Calculated properties

Calculations on H9Si3N in P-1 with r2SCAN+rVV10 yield a m_e* (DOS) of 0.69 m0, an effective DOS N_c (T = 300 K) of 1.4e+19 cm⁻³, an energy of the next conduction band above the lowest one of 1.04 eV, a hole eff. mass of 2.4 m0, a hole DOS effective mass of 2.7 m0 and an effective density of states at the valence band edge at 300 K of 1.1e+20 cm⁻³.